First-principles data

According to LDA, a Bi dopant on a Cr site in 2H-CrS₂ in P6₃/mmc (1 out of 8) has a net spin moment of the cell of 0.943 μB and a largest spin moment on one atom of 0.340 μB.
At the HSE06 level, Au substituting for Cu in CuPbF6 in P-1 (1 in 4) (remark: doubtful: the run may have ended in a false, metastable or unconverged electronic or spin state) shows a net spin moment of the cell of 1.999 μB.
According to PBEsol+U, a Hf dopant on a Ta site in Ta₂Nb₄VN₇ in P6̄m2 (16.7% Hf doping) (remark: doubtful) has a net spin moment of the cell of 0.052 μB and a largest spin moment on one atom of 0.008 μB.
According to r²SCAN, a neutral Cr monovacancy in NaCaCrH₆ in F4̄3m (36-atom simulation cell) has a net spin moment of the cell of 8.001 μB and a largest spin moment on one atom of 2.747 μB.
According to PBEsol+U, a Ga dopant on a Mo site in scheelite-type SrMoO₄ in I4₁/a (1 out of 4) has a net spin moment of the cell of 3 μB and a largest spin moment on one atom of 0.557 μB.
According to LDA, a Sb dopant on a Se site (next to 1 Li and 3 Zn) in LiTlZnSe₂ in P3m1 (1 out of 12) (remark: doubtful) has a net spin moment of the cell of 0.000 μB and a largest spin moment on one atom of 0.000 μB.
At the r²SCAN level, a C dopant on a N site (site 1 of 4) in Sc₆GaN₇ in I4/mmm (14.3% C doping) (remark: doubtful) shows a net spin moment of the cell of 0.109 μB and a largest spin moment on one atom of 0.078 μB.
According to PBEsol+U, a Pd dopant on a Cu site in beta-CuCNS in P6₃mc (1 out of 8) (remark: doubtful) has a net spin moment of the cell of 0.218 μB and a largest spin moment on one atom of 0.093 μB.
At the r²SCAN level, a Pd dopant on a Bi site in rhombohedral Ba₂BiTaO₆ (1 out of 4) (remark: doubtful: the moment doesn't fit the electron count, so bands are partly filled on this k-mesh) shows a net spin moment of the cell of 1.75 μB and a largest spin moment on one atom of 1.257 μB.
At the r²SCAN level, Pb substituting for Li (site 1 of 2) in Li2ZnSnS4 in Pc (1 in 8) shows a net spin moment of the cell of 1 μB and a largest spin moment on one atom of 0.181 μB.
At the r²SCAN level, a neutral N monovacancy (site 2 of 6) in Ga₃Al₄BN₈ in Cm (48-atom simulation cell) (remark: doubtful: the cell isn't fully relaxed) shows a net spin moment of the cell of 1 μB and a largest spin moment on one atom of 0.073 μB.
According to GAM, a C dopant on an O site (next to 2 Ni and 1 W) in NiWO₄ in P2/c (1 out of 16) (remark: not the ground state) has a net spin moment of the cell of 7.94 μB and a largest spin moment on one atom of 1.544 μB.
According to r2SCAN+rVV10, a Sn dopant on a P site (4-fold site) in Sr₂Zn₂P₃ in P1̄ (1 out of 12) (remark: doubtful) has a net spin moment of the cell of 0.222 μB and a largest spin moment on one atom of 0.038 μB.
According to HSE06, a N dopant on an O site in CmO₂ in Fm3̄m (1 out of 16) has a net spin moment of the cell of 47 μB and a largest spin moment on one atom of 6.276 μB.
At the HSE06 level, a neutral In monovacancy (site 2 of 3) in In₃Al₅PAs₇ in Pm (32-atom simulation cell) (remark: doubtful) shows a net spin moment of the cell of 0.500 μB and a largest spin moment on one atom of 0.311 μB.
According to LDA, a F dopant on an O site in Al₂CO in I4̄2d (1 out of 8) (remark: doubtful) has a net spin moment of the cell of 0.144 μB and a largest spin moment on one atom of 0.004 μB.
According to r2SCAN+rVV10, a Se dopant on an As site in a sheet of AsP₃ (1 out of 12) has a net spin moment of the cell of 1 μB and a largest spin moment on one atom of 0.366 μB.
At the PBEsol level, a neutral interstitial H atom in Ti₂VO₆ in P4₂/mnm (36-atom simulation cell) shows a net spin moment of the cell of 5 μB and a largest spin moment on one atom of 0.839 μB.
According to r²SCAN, a F dopant on an O site in RbAgO₂ in Pmmm (1 out of 16) has a net spin moment of the cell of 1 μB and a largest spin moment on one atom of 0.192 μB.
At the rVV10 level, a neutral F vacancy (site 1 of 2) in InRhF6 in C2/m (32-atom cell) shows a net spin moment of the cell of 1 μB and a largest spin moment on one atom of 0.608 μB.
At the PBEsol level, Sc substituting for Ca in a sheet of CaS2O6 (1 in 4) shows a net spin moment of the cell of 1 μB and a largest spin moment on one atom of 0.592 μB.
According to r²SCAN, a neutral native H interstitial in LiF₂H in P6₃/mmc (32-atom simulation cell) has a net spin moment of the cell of 1 μB.
According to RS-DDH, a neutral Ga monovacancy (next to 1 Ga and 3 P) in Ga₃P₂As in C2/m (36-atom simulation cell) (remark: doubtful: a missing or small moment may come from starting with too little spin, or none) has a net spin moment of the cell of 0.000 μB and a largest spin moment on one atom of 0.000 μB.
According to r2SCAN+rVV10, a S dopant on an I site (site 1 of 2) in NbBr₂I₂ in Immm (1 out of 16) has a net spin moment of the cell of 1 μB and a largest spin moment on one atom of 0.322 μB.